Crystal	Space group	Case	Theory	Remark	Result	expt.
ThNI	P4/nmm	Nd on Th's site	r2SCAN+rVV10 with HSE06 band edges	4f levels left out	transition level above valence band (+3/-1) 0.71 eV; transition level below conduction band (+3/-1) 3.00 eV	-
RhTe	#194	single sulfur impurity atom	DFT (r2SCAN)	it replaces Te	heat of solution at saturation 0.97 eV; change of volume -6.9 Å³ per solute atom	-
SrVO2(SeO3)F	#61	F-on-O antisite defect, growth environment most conducive to this defect, lattice site 8c (0.05, 0.02, 0.37)	r2SCAN with HSE06 band edges	-	formation energy with Fermi level in mid gap 0.09 eV	-
Li3BO3	P21/c	interstitial H	hybrid DFT (HSE06)	-	transition level above valence band (+1/-1) 4.03 eV; transition level below conduction band (+1/-1) 3.24 eV	-
perovskite DyFeO3	-	(100) face, 2 O termination above Dy	r2SCAN+U	-	outer atoms move out from slab middle (O) -0.24 Å	-
Ca2Hf7O16	#148	(01-12) face, O termination above O and Hf	DFT (r2SCAN)	-	surface energy 1.68 J/m²	-
Ba(N3)Cl	P21/m	(010) surface, ending in Ba(N3)Cl over Ba(N3)Cl, from the bulk band edges	DFT (r2SCAN)	-	electron affinity 1.58 eV	-
monoclinic HfO2	P21/c	N on O's site next to interstitial Li	PBE0	N_O–Li_i(+6) may not be converged; N_O(+5) may not be converged	binding energy (positive if they attract) (N_O(+5) + Li_i(+1) → N_O–Li_i(+6)) -0.32 eV	-
α-CaF2	-	Ca vacancy	r2SCAN with HSE06 band edges	-	zero phonon line (electron capture at charge -1) 7.52 eV; relaxation energy (electron capture at charge -1) 2.99 eV; mean phonon energy (electron capture at charge -1) 46 meV; lower bound on the Huang Rhys factor (electron capture at charge -1) 64.3; classical barrier to nonradiative capture (electron capture at charge -1) 1.72 eV; emission peak if radiative (electron capture at charge -1) 4.53 eV	-
PrOBr	#129	interstitial Pr, under the most favorable growth conditions for the defect	r2SCAN+rVV10 with HSE06 band edges	-	formation energy with Fermi level at valence band top (charge +3) -4.15 eV; formation energy with Fermi level at valence band top (charge +2) -1.40 eV; formation energy with Fermi level at valence band top (charge +1) 1.97 eV; formation energy with Fermi level at valence band top (charge 0) 5.91 eV; formation energy with Fermi level at valence band top (charge -1) 10.67 eV; formation energy with Fermi level at valence band top (charge -2) 16.01 eV	-
Si	Fd-3m	Te migration by the vacancy mechanism, diamond-cubic, on Si's site, paired with a vacancy of Si, charge 0, unpaired electrons: 2	DFT (r2SCAN)	If the spin changes on the way, to 0 unpaired electrons, the barrier in r2SCAN could be as low as 1.95 eV; If the spin changes on the way, to 0 unpaired electrons, the barrier in HSE06 could be as low as 1.97 eV	migration barrier (in all three dimensions) 2.09 eV; top of the highest hop in which the guest moves 0.41 eV	-
antifluorite Mg2C	-	-	DFT (r2SCAN)	-	energy above hull 161 meV/atom; cohesive energy 3.52 eV/atom; density 2.53 g/cm³	density 2.503 g/cm³ (cubic)
AgCuCdGeSe4	#82	Cr at the Cu position, under the most favorable growth conditions for the defect	r2SCAN+rVV10 with HSE06 band edges	further charges may be stable	formation energy with Fermi level in mid gap 1.23 eV	-
B2 VRu	Pm-3m	neutral V vacancy, V-rich	DFT (r2SCAN)	-	unrelaxed formation energy 1.69 eV; change of net moment -3.9 μB	-
Ni2FePdO6	R3	-	DFT (r2SCAN)	-	magnetic moment 0.00 μB per atom	-
LaPt2In	#194	(10-13) face, a half layer of In termination above LaPt2	DFT (r2SCAN)	-	work function 3.43 eV	-